Calculated properties

HSE run on (112̄0) TaTi₂SiC₄ surface (No. 156), slab thickness = 6.5 Å finished: theoretical E_gap = 0.0 eV
GGA-PBEsol run on Mn2CoO6, neutral O vacancy (next to 1 Co and 2 Mn) in a sheet, 27-atom cell (remark: not the ground state) finished: density of states within about 0.4 eV of the Fermi energy = 0.455 states/eV per atom, near-EF spin polarization = -22.92 %, total spin magnetic moment of the cell = 20.96 Bohr magnetons, maximum spin magnetic moment on a single atom = 2.565 Bohr magnetons
HSEsol run on (100) MnAu₂Ag surface (No. 119), slab thickness = 4.0 Å finished: total magnetic moment per atom = 1.2 μB per atom
MS2 run on PtS₂ (No. 186), 2D slab, 4 layers thick (remark: doubtful) finished: E_vac − E_CBM = 4.9 eV
PET-OMAD-S (machine-learned potential) run on AgCu3Al12 (Fmmm), Au substituting for Cu (next to 4 Ag and 8 Al), 1 in 6 finished: ΔE_sub = -0.4 eV
LDA run on (112̄0) RuPt surface (No. 166), slab thickness = 5.4 Å (remark: doubtful: it includes the strain energy of another functional's geometry) finished: surface formation energy = 2.9 J m-2
r²SCAN run on (101̄0) Ni₆Ge₂Si surface (No. 189), slab thickness = 22.2 Å finished: density of states within about 0.2 eV of the Fermi energy = 0.401 states/eV per atom
HSE run on TaMo₁₀ (No. 12), neutral point defect Ta_Mo (site 3 of 5), supercell of 33 atoms finished: density of states within about 0.4 eV of the Fermi energy = 0.402 states/eV per atom
HSE12s run on Bi₂In₂Sb₂Te₉ (No. 12) finished: theoretical E_gap = 0.2 eV
SOGGA run on Ru₈Ge (No. 12) finished: density of states within about 0.4 eV of the Fermi energy = 0.927 states/eV per atom
SevenNet-0 (machine-learned potential) run on Hf₂TiSSe₅ (No. 8), point defect P_Se (site 5 of 5), site fraction 1/15 (remark: doubtful: it includes the strain energy of another functional's geometry) finished: ΔE_sub = 1.3 eV
SOGGA run on Rh₄PtGa₅ (No. 123), neutral point defect Vac_Pt, 40 atoms per supercell, pure elements as reference (remark: doubtful: it includes the strain energy of another functional's geometry) finished: defect formation enthalpy ΔHf = 1.2 eV